Simulation summary

r²SCAN+rVV10 run on HfCl4 adsorbed on Si(110), with one H on each top Si atom, coverage 0.80 per nm², intact finished: minimum nonbonded Hf(ads)···H(surf) distance = 3.06 Å, largest adsorption-induced change in Hf-Cl bond length = 0.006 Å
r²SCAN+rVV10 run on HfCp(NMe2)3 adsorbed on amorphous SiO2 with 4.1 Si-CH3 per nm², undissociated, 0.69 molecules/nm² (remark: one small patch, and a learned potential made the glass) finished: minimum nonbonded Hf(ads)···H(surf) distance = 3.44 Å, largest adsorption-induced change in Hf-C bond length = 0.032 Å, largest adsorption-induced change in C-N bond length = -0.010 Å